Within r²SCAN, Ca₃Ni₈Ag (R-3m) (species: H2 O2) is found to have an exothermicity of the H₂ uptake reaction of 1.60 eV per molecule, a relative mass taken up as H₂ in the first step of 0.09 %, an exothermicity of the O₂ uptake reaction of 11.98 eV per molecule and a relative mass taken up as O₂ in the first step of 1.4 %.